Compound; Symmetry; System; Theory; Remark; Result
SrW4O12 (strontium tungsten oxide); No. 229; neutral W_{i} defect, 34 atoms per supercell, pure elements as reference; r2SCAN meta-GGA; doubtful: the cell's symmetry or starting geometry may have kept it from a lower structure; defect formation energy 5.71 eV
Rb3LaCl6 (rubidium lanthanum chloride); No. 12; (010) slab, 12.0 Å slab; r2SCAN meta-GGA; -; γ_surf 0.16 J/m²
In5AlN2As4; P3m1; -; r2SCAN meta-GGA; -; "unit-cell parameter a 4.000 angstrom; unit cell dimension c 19.78 angstrom"
RbBiF6 (rubidium bismuth fluoride); No. 148; (11-20) slab, 11.7 Å slab; TM; -; computed smallest direct gap 3.478 eV
Ca-Ag-Al compound Ca2Ag7Al3; No. 10; neutral Ag_{Al} defect (next to 7 Ag and 1 Al), 24 atoms per supercell, pure elements as reference; DFT-LDA; doubtful: it includes the strain energy of another functional's geometry; defect formation energy 0.46 eV
RbKMgH4 (rubidium potassium magnesium hydride); No. 107; -; DFT-LDA; -; "computed largest spacing between adjacent energy levels near the Fermi level 2.986 eV; computed ε(lowest unoccupied) − ε(highest occupied) 2.986 eV"
Ag2Ga2GeO6; No. 12; -; r2SCAN meta-GGA; -; electron effective mass m* 0.40 m0
Mg-Ce compound MgCe; No. 221; neutral V_{Mg} defect, 32-atom supercell; DFT (PBEsol); -; "mean outward NN displacement Δr around the defect -0.280 angstrom; largest atomic shift in the host crystal 0.280 angstrom"
InGaAlSb3 (indium gallium aluminum antimonide); No. 156; neutral F_{i} defect, 36 atoms per supercell, pure elements as reference; r2SCAN meta-GGA; -; defect formation energy -3.32 eV
CsSnFBr2(010) surface; No. 11; 10.9 Å slab; PET-MAD-S 1.6 (machine-learned potential); -; γ_surf 0.22 J/m²
Sr4Ni8GaSiGe2; Pm; -; r2SCAN meta-GGA; -; "mass density 5.825 g/cm³; mean NN distance 2.507 angstrom; unit-cell parameter a 5.680 angstrom; cell length b 6.571 angstrom; unit cell dimension c 8.120 angstrom; β angle of the conventional unit cell 90.02 deg"
cubic CdO2; -; F_{O} defect, 1 out of 16; SevenNet-0 (machine-learned potential); -; substitution energy -2.05 eV
CoPd; -; (10-10) film, about 9 Å thick ({211} on the underlying cubic axes), with Ir for the outermost Pd; r2SCAN meta-GGA; -; magnetization M 1.18 Bohr magnetons per atom
TaMoNiAl; F-43m; (110) surface, 8.7 Å film; DFT (PBEsol); -; γ_surf 2.31 J/m²
LaMn2BSi2; P4/mmm; Al substituting for Si, 1 in 8; HISS; -; "density of states N(E) averaged over approximately EF ± 0.4 eV 0.153 states/eV per atom; spin polarization ratio near the Fermi energy 28.86 %; M_tot per cell 8.496 μ_B; maximum site-projected spin moment 1.515 μ_B"
Al2Te2ClBr; No. 8; neutral Br_{i} defect, 36 atoms per supercell, pure elements as reference; MACE-MPA-0 (machine-learned potential); doubtful: it includes the strain energy of another functional's geometry; defect formation energy 0.51 eV
Y-Ti-Ru compound YTi2Ru3; No. 123; (110) slab, 8.8 Å slab; BLYP; doubtful: it includes the strain energy of another functional's geometry; γ_surf 1.51 J/m²
MnAl6; Cmcm; Pd substituting for Mn, 1 in 6; MGGAC; -; density of states N(E) averaged over approximately EF ± 0.4 eV 0.256 states/eV per atom
NbMo3Se6Te2; P3m1; I substituting for Te (site 1 of 2), 1 in 8; HSE06 hybrid DFT; doubtful: it includes the strain energy of another functional's geometry; substitution energy 1.29 eV
MoAl5; R-3c; Au substituting for Mo, 1 in 8; r2SCAN meta-GGA; -; "unit-cell parameter a 4.894 angstrom; unit cell dimension c 26.48 angstrom; ⟨dNN⟩ (dopant site, 12-fold coordination) 2.835 angstrom; ΔV_atom/V_atom 0.647 %"
Zr2Sn3Se10 (zirconium tin selenide); No. 12; neutral H_{i} defect, 30 atoms per supercell, pure elements as reference; rVV10; doubtful: it relaxed to a cell whose proportions differ from the given one's by over 8%; defect formation energy 0.39 eV
Na2ScO6I(11-20) surface; No. 148; 8.2 Å slab; HSE06 hybrid DFT; -; ionisation energy 7.24 eV
RuAgF6; P-31c; Co substituting for Ru, 1 in 6; optB88-vdW; doubtful: it includes the strain energy of another functional's geometry; substitution energy 0.98 eV
ScAl5N6 (scandium aluminum nitride); No. 157; (10-10) slab, 9.6 Å slab; HISS; -; computed smallest direct gap 4.999 eV